First-principles data

UNiAs2 (space group #129) by r2SCAN meta-GGA => density 10.14 g/cm³, energy above competing phases 20 meV/atom, cohesive energy 4.73 eV/atom, states at Fermi level 0.58 per eV per atom
SO2F2 (space group #92) by an optimally tuned hybrid => calculated band gap 11.61 eV